Calculated properties

## scandium aluminate (R32, no. 155), N at the O position (next to 2 Al and 2 Sc), 1 in 24
DFT (r2SCAN) results
total magnetization of the cell: 1 μB
highest spin moment of any atom: 0.604 μB

## CSi3 (P3m1, no. 156), (11-20) face, 10.1 Å film
PET-OMAD-S (machine-learned potential) results
surface formation energy: 0.71 J m-2

## Ni2Co2Fe (C2/m, no. 12), (100) face, 3.5 Å film
MACE-MPA-0 (machine-learned potential) results
surface formation energy: 2.44 J m-2

## Al2Ru (I4/mmm, no. 139), Au at the Ru position, 1 in 9
WC results
remark: doubtful: the moment doesn't fit the electron count, so bands are partly filled on this k-mesh
total magnetization of the cell: 0.567 μB
highest spin moment of any atom: 0.093 μB

## WZrCO (R3m, no. 160), Nb at the Zr position, 1 in 7
DFT (r2SCAN) results
electronic density of states near the Fermi level (within about 0.4 eV): 0.299 states/eV per atom

## ordered K0.8Na0.2Cl (I4/m, no. 87), (001) face, 6.1 Å film
DFT (PBEsol) results
VBM depth below vacuum: 6.27 eV

## fcc cobalt, Ni on a lattice site, 3.7% Ni
DFT (PBE) results
length of lattice vector a: 3.517 angstrom
avg. dopant–NN distance (12 neighbors): 2.493 angstrom
atomic volume change ΔΩ/Ω0: 0.205 %

## ZnCd2Te3 (Cmc21, no. 36)
MACE-MPA-0 (machine-learned potential) results
volume: 34.3 Å^3/atom

## Au2SrSe4 (I41/a, no. 88), neutral Au vacancy, 28-atom cell, from the pure elements
PET-OMat-S (machine-learned potential) results
ΔEf: 1.51 eV

## 4H-tin disulfide (P63mc, no. 186), free-standing 2D crystal, 4 layers
PET-OMat-S+D3(BJ) (machine-learned potential) results
energy of cleavage: 0.33 J m-2

## BiAlO3 (R-3, no. 148)
DFT (PBEsol) results
volume: 14.4 Å^3/atom

## Ga2NAs (P3m1, no. 156), (11-20) face, 3.6 Å film
PET-OMAD-S (machine-learned potential) results
surface formation energy: 0.16 J m-2

## HgTl2C2 (P-3m1), Au substituting for Hg, 25% Au
rev-vdW-DF2 results
electronic density of states near the Fermi level (within about 0.4 eV): 0.529 states/eV per atom

## Pt3HfSe8 (P2/m, no. 10), free-standing 2D crystal, 2 layers
DFT (PBE) results
VBM depth below vacuum: 5.02 eV

## AgTi (P4/nmm, no. 129), (100) face, 7.1 Å film
DFT (PBE) results
electron work function: 3.63 eV

## ordered Ga0.6Al0.4P (R3m, no. 160), (11-20) face, 3.9 Å film
DFT (PBE) results
VBM depth below vacuum: 5.78 eV

## Ga2Al2NAs3 (C2, no. 5)
SevenNet-0 (machine-learned potential) results
volume: 19.9 Å^3/atom

## Cu2Sb-type diiron arsenide, neutral Fe vacancy (9-fold site), 24-atom cell
DFT (PBE) results
electronic density of states near the Fermi level (within about 0.4 eV): 0.927 states/eV per atom
spin polarization near the Fermi level: -48.61 %
total magnetization of the cell: 24.73 μB
highest spin moment of any atom: 2.654 μB

## tungsten phosphide (P-6m2, no. 187), (11-20) face, 9.6 Å film
DFT (PBEsol) results
surface formation energy: 2.65 J m-2

## rutile SnO2 (P42/mnm), N substituting for O, under +2% of biaxial strain in the (001) plane, 1 in 16
DFT (PBEsol) results
total magnetization of the cell: 1 μB

## CuPt-ordered Ga0.5Al0.5As, neutral As vacancy (next to 3 Al and 1 Ga), 64-atom cell
DFT (PBEsol) results
remark: doubtful
total magnetization of the cell: 0.492 μB
highest spin moment of any atom: 0.048 μB

## Ga2Al6Te3Se5 (Pm, no. 6)
PBE+D3(BJ) results
computed E_gap: 0.88 eV

## lithium magnesium nitride, (101) surface slab, about 12 Å thick, with Ag for the outermost Li
hybrid DFT (HSE06) results
conduction band minimum below the vacuum level: 2.67 eV

## titanium orthosilicate (F-43m, no. 216)
rigid-ion Morse (force field) results
volume: 20.0 Å^3/atom